Simulation summary

DFT (PBE) predicts that a Ni-on-Fe substitution (Ni_Fe) in Ir2Fe3Cr3 (P-6m2, hexagonal) (1 in 9) has a density of states within about 0.4 eV of the Fermi level of 1.034 states/eV per atom.

r2SCAN+rVV10 predicts that Pd substituting for Ru (next to 8 Al and 2 Co) in Ru2CoCuAl8 (P4/mmm) (1 in 8) has a density of states within about 0.4 eV of the Fermi level of 0.331 states/eV per atom.

PW91 predicts that a neutral vacancy on the Ti sublattice (V_Ti) in WTiN (P3m1, trigonal) (27-atom cell) (remark: doubtful: the average over energy may be far from the value at the Fermi level itself, and can even change the other way) has a density of states within about 0.4 eV of the Fermi level of 0.401 states/eV per atom.

PBE+D3(BJ) gives a Cl-on-S substitution (Cl_S) (next to 3 Mo) in MoTiS4 (P-6m2, hexagonal) (6.25% Cl) a density of states within about 0.4 eV of the Fermi level of 0.248 states/eV per atom.

DFT (PBE) gives spinel Ni2ZnO4 a density of states within about 0.4 eV of the Fermi level of 0.515 states/eV per atom, a spin polarisation near the Fermi level of 88.84 % and a largest spin moment on one atom of 0.774 μB.

SCAN predicts that In substituting for Au in B2 AuZn (Pm-3m) (25% In) has a density of states within about 0.4 eV of the Fermi level of 0.252 states/eV per atom.

DFT (r2SCAN) predicts that a P-on-Si substitution (P_Si) (next to 4 Sn) in ordered Sn0.5Ge0.25Si0.25 (P3m1, trigonal) (1 in 8) has a density of states within about 0.4 eV of the Fermi level of 0.186 states/eV per atom.

LAK gives rutile-type CrO2 a density of states within about 0.4 eV of the Fermi level of 0.218 states/eV per atom, a spin polarisation near the Fermi level of 100 % and a largest spin moment on one atom of 2.312 μB.

RPBE predicts that a neutral Pt-on-Ge antisite in Pt2GeSi (P4mm) (32-atom cell) has a density of states within about 0.4 eV of the Fermi level of 0.217 states/eV per atom.

r2SCAN+SOC predicts that a neutral Hf vacancy (site 2 of 2) in Hf2Ta3NbC6 (Pm) (24-atom cell) has a density of states within about 0.4 eV of the Fermi level of 0.244 states/eV per atom.

DFT (r2SCAN) predicts that CaMg4Y (F-43m) has a density of states within about 0.4 eV of the Fermi level of 0.710 states/eV per atom.

DFT (PBE) gives TaWTe4 (P-6m2, hexagonal) a density of states within about 0.4 eV of the Fermi level of 0.433 states/eV per atom.